Formula, Case, Method, Remark, Result
TiCl₄ on the clean rutile TiO₂(110) surface, "adsorbed as the whole molecule, 0.87 per square nanometre", HSE06-D3//r²SCAN+rVV10, "not checked against measurements; depends on the slab's thickness; at best metastable, as a reacted form is lower in r2SCAN+rVV10", adsorption energy (negative if bound) -1.02 eV
trimethylaluminum (TMA) on Cl-terminated Si(111) (one Cl per top-layer Si atom), "adsorbed as the whole molecule, 0.87 per square nanometre", rev-vdW-DF2//r²SCAN+rVV10, "not checked against measurements; counts from the monomer, though the vapour can be largely dimers; at best metastable, as a reacted form is lower in r2SCAN+rVV10", adsorption energy (negative if bound) -0.34 eV
H adatom on clean Mo(110), adsorbate density 0.89 nm^-2, vdW-DF2, the same calculation in r2SCAN+rVV10 missed its lab check, adsorption energy (negative if bound) -2.95 eV; adsorption energy (against half a free H2 molecule) -0.51 eV
"Ru(acac)3 adsorbed on hydroxylated α-Al2O3(0001), with 15.3 bridging OH per nm²", "coverage 0.73 per nm², intact", HSE06-D3//r²SCAN+rVV10, not checked against measurements, adsorption energy (negative if bound) -1.17 eV
adsorbed H₂S on β-Si₃N₄(101̄0) with surface densities of 4.5 nm⁻² NH₂ and 4.5 nm⁻² NH, "adsorbed as the whole molecule, 0.76 per square nanometre", r²SCAN+rVV10, not checked against measurements, adsorption energy (negative if bound) -0.44 eV
Si(OH)(OtBu)3 adsorbed on bare Cu(111), "adsorbed as the whole molecule, 0.67 per square nanometre", rev-vdW-DF2, the same calculation in r2SCAN+rVV10 missed its lab check, adsorption energy (negative if bound) -0.98 eV
Al-terminated RuAl(100) with an adsorbed Cl atom, -, optB88-vdW//rev-vdW-DF2, the same calculation in rev-vdW-DF2 missed its lab check, adsorption energy (negative if bound) -4.24 eV; formation energy (against HCl(g) and H2(g)) -2.04 eV
O₃ adsorbed on hydroxylated monoclinic HfO₂(001) with 7.6 × 10¹⁴ bridging OH per cm², "adsorbed as the whole molecule, 0.95 per square nanometre", ωB97M-V//r²SCAN+rVV10, not checked against measurements, adsorption energy (negative if bound) -0.40 eV